{"compound": "B1 Ru1", "space_group": "No. 187", "system": "substitutional Co on the Ru site, 1 in 18", "method": "HSE", "density of states within about 0.4 eV of the Fermi level [states/eV per atom]": 0.225}
{"compound": "Ga1 Ge1 Mn2", "space_group": "No. 107", "system": "(110) surface, 3.8 Å film", "method": "GGA-PBEsol", "remark": "doubtful", "net magnetic moment [μB/atom]": 0.19}
{"compound": "Ru6 V5 Zn1", "space_group": "No. 65", "system": "(010) surface, 6.3 Å film", "method": "r²SCAN+SOC", "density of states within about 0.2 eV of the Fermi level [states/eV per atom]": 1.105}
{"compound": "Bi2 O10 Se3", "space_group": "No. 15", "system": "substitutional Si on the Se site (3-fold site), 1 in 6", "method": "DD-r²SCANH", "theoretical widest gap near the Fermi level [eV]": 6.179, "theoretical gap between filled and empty levels [eV]": 6.179}